Simulation summary

With r2SCAN+rVV10, we obtain for YLiC3Te2 (space group P2_1/m) a formation energy from the elements of -0.84 eV atom⁻¹.

With r2SCAN+rVV10, we obtain for Bi4BaLi2O12 (space group C2/m) a formation energy from the elements of -1.45 eV atom⁻¹.

With r²SCAN, we obtain for Cu3MgGaGeO6 (space group C2) a formation energy from the elements of -1.61 eV atom⁻¹.

With PBEsol, we obtain for YZrNi2 (space group Amm2) a formation energy from the elements of -0.40 eV atom⁻¹.

With r2SCAN+rVV10, we obtain for CsYZnTe3 (space group Cmcm) a formation energy from the elements of -1.31 eV atom⁻¹.

Calculations on Na2La2Ti2SiO10 (space group I4/mmm) with r²SCAN yield a formation energy from the elements of -3.21 eV atom⁻¹.

With r²SCAN, we obtain for ZnCd2TeSe2 (space group P3m1) a formation energy from the elements of -0.66 eV atom⁻¹.

With r²SCAN, we obtain for Co3Si (space group Cmcm) a formation energy from the elements of -0.23 eV atom⁻¹.

With r²SCAN, we obtain for AlMgNaB14C6N8 (space group P3) a formation energy from the elements of -0.66 eV atom⁻¹.

With r2SCAN+rVV10, we obtain for Ba2CdO3 (space group Imm2) a formation energy from the elements of -2.30 eV atom⁻¹.

Calculations on Ag17Ca2 (space group R-3m) with r²SCAN yield a formation energy from the elements of -0.09 eV atom⁻¹.

Calculations on Nb2B3Sb (space group Imma) with r²SCAN yield a formation energy from the elements of -0.59 eV atom⁻¹.

Calculations on YCuO2 (space group I4/mmm) with r2SCAN+U yield a formation energy from the elements of -2.40 eV atom⁻¹.

Calculations on NbSrO3 (space group P2_1/c) with r²SCAN yield a formation energy from the elements of -2.94 eV atom⁻¹.

With r2SCAN+rVV10, we obtain for tin (space group P6_222) a formation energy from the elements of 0.27 eV atom⁻¹. As measured, Sn (gray, Fd-3m) has a formation enthalpy of -2.1 kJ/mol (298 K, relative to white Sn).

Calculations on Pd13Ir3Sb16 (space group P-3m1) with r²SCAN yield a formation energy from the elements of -0.39 eV atom⁻¹.